Within PBEsol, NbW (010) in Amm2 (11.2 Å thick film) is found to have a work function Φ of 4.02 eV.
AgRhTe4 (100) in P2/m (5.1 Å thick film) was studied in r2SCAN (remark: doubtful), where its work function Φ equals 4.95 eV.
Within rev-vdW-DF2, the (311) surface of L12 Pd3Sn in Pm-3m (7.2 Å film) is found to have a work function Φ of 4.82 eV.
InSc2Zr (100) in I-4m2 (8.7 Å thick film) was studied in r2SCAN, where its work function Φ equals 3.52 eV.